pristine W(110), surface W atom (bonded to 10 W, and to 2 C and Pt of the adsorbate; 0.1 Å above the adsorbate-free surface's top heavy atom) beside reacted Pt(MeCp)Me3 (split into C8H13Pt (on W) and CH3 (on W)), θ = 0.88 nm⁻² by r2SCAN ΔSCF on r2SCAN+rVV10 geometries (remark: its lab check passed, but had no case like this; other products may be lower) → W 4f7/2 core-level binding energy relative to E_F (calibrated against one experimental peak) 31.40 eV, W 4f7/2 CLS relative to the substrate component 0.01 eV, initial-state part of BE(W 4f7/2) − BE(substrate W 4f7/2) 0.13 eV, relaxation contribution to the W 4f7/2 chemical shift with respect to the substrate peak -0.12 eV